Computed values

Formula, System, Method, Remark, Result
clean Ru(0001) surface, "band of the antisymmetric C-H stretch of CH3 bonded to Ru and Si (2 modes per cell) at the reacting site before the step Cl* + SiMe3* → SiMe3Cl (earlier: SiMe3Cl dissociates at its bond to Cl), cell covering 1.0 square nanometres", rev-vdW-DF2, -, mean length of the stretching bonds 1.103 Å
"GaN(0001) with a full mixed monolayer on the first-layer Ga atoms (75% NH2, 25% NH3)", "band of the antisymmetric N-H stretch of weakly hydrogen-bonded NH2 bonded to Ga (the lower in wavenumber of 2 such; 3 modes per cell), cell covering 1.0 square nanometres", r²SCAN+rVV10, the slab has an unscreened polarization field, mean length of the stretching bonds 1.018 Å; Cartesian force constant between the bond's two atoms (along the bond) 39.5 eV/Å²; hydrogen-bond length from H to N 2.29 Å
"Ge(100)-(2×1), with one OH and one H on each dimer, and every OH on the same side of the row", "band of the Ge-O stretch of OH bonded to Ge (2 modes per cell) at the reacting site after the step O-H* + SiMe3(NMe2) → O-SiMe3* + HNMe2, 1.3 nm² cell", r²SCAN+rVV10, the product may have lower forms, mean length of the stretching bonds 1.801 Å; Cartesian force constant between the bond's two atoms (along the bond) 19.0 eV/Å²
"Si(100)-(2×1), with one NH2 and one H on each dimer, and every NH2 on the same side of the row", "band of the N-H stretch of NH bonded to Hf and Si (one mode per cell) at the reacting site after the step N-H* + HfCl4 → N-HfCl3* + HCl, 1.2 nm² cell", rev-vdW-DF2, the product may have lower forms, mean length of the stretching bonds 1.031 Å
bare (0001) surface of β-Si3N4, "band of the C-H stretch of CH2 bonded to C and N (the 3rd highest in wavenumber of 3 such; one mode per cell) at the reacting site after the step Hf(NEtMe)4 → Hf(NEtMe)3* + NEtMe*, cell covering 1.5 square nanometres", r²SCAN+rVV10, the product may have lower forms, mean length of the stretching bonds 1.109 Å; Cartesian force constant between the bond's two atoms (along the bond) 24.9 eV/Å²
α-cristobalite SiO2(101) with 4.9 single silanols per nm², "band of the Si-O stretch of O bonded to Hf and Si (mixed with the Hf-O stretch of O bonded to Hf and Si; one mode per cell) at the reacting site after the step O-HfCl3* + H2O → O-HfCl2(OH)* + HCl (earlier: HfCl4 binds at O-H and loses Cl as HCl), 1.6 nm² cell", r²SCAN+rVV10, the product may have lower forms, mean length of the stretching bonds 1.622 Å; Cartesian force constant between the bond's two atoms (along the bond) 23.7 eV/Å²; share of the named motion in the band 44 %
"amorphous Si2N2O with 1.7 NH2/nm², 3.4 OH/nm² and 3.4 NH/nm²", "band of the N-H stretch of hydrogen-bonded NH bonded to two Si (the lower in wavenumber of 2 such; one mode per cell), cell covering 1.2 square nanometres", r²SCAN+rVV10, "one small patch, and a learned potential made the glass", mean length of the stretching bonds 1.019 Å; Cartesian force constant between the bond's two atoms (along the bond) 38.7 eV/Å²; hydrogen-bond length from H to N 2.09 Å
(2×1)-reconstructed Si0.5Ge0.5(100) surface with each dimer atom capped by a single H, "band of the symmetric C-H stretch of CH3 bonded to Si (3 modes per cell) at the reacting site after the step Si-H* + SiMe3(NMe2) → Si-SiMe3* + HNMe2, cell covering 1.2 square nanometres", DFT (PBEsol), one random arrangement of the alloy; the product may have lower forms, mean length of the stretching bonds 1.104 Å